Simulation summary

SiC$_3$ (Imm2) (+2% [100] uniaxial strain) was studied in GLLB-SC, where its CBM effective mass equals 0.47 mₑ.